Mobile electrons in Sr2VN3 [No. 15] was studied in HSE06+SOC, where its maximum S²σ/τ at 300 K equals 6.4 ×10¹⁰ W/(m K² s), its maximum S²σ/τ at 600 K equals 16 ×10¹⁰ W/(m K² s) and its maximum S²σ/τ at 900 K equals 25 ×10¹⁰ W/(m K² s).